First-principles data

crystal	system	functional	remark	decadic logarithm of the uptake rate ratio r(W(110))/r(SiOCH) at 150 °C	decadic logarithm of the uptake rate ratio r(W(110))/r(SiOCH) at 250 °C	decadic logarithm of the uptake rate ratio r(W(110))/r(SiOCH) at 350 °C
bare W(110) versus methylated amorphous SiO2 (a model of SiOCH), with 2.8 Si-CH3 and 1.4 OH per nm²	initial uptake of tetrakis(dimethylamido)hafnium after the inhibitor aniline (100 Pa; a layer with a one-molecule gap in each cell wherever it stays), precursor at 10 Pa	transition-state theory on optB88-vdW//r²SCAN+rVV10 (no better than guessing on published processes)	r2SCAN+rVV10 missed its lab check on sticking probabilities; first steps on ideal surfaces, not a film's selectivity; one patch of a glass that a learned potential made; the slab may have a lower form; this approach missed its lab check on selectivity; uptake on SiOCH is rough; uptake on W(110) may be too high	0.0	0.0	0.0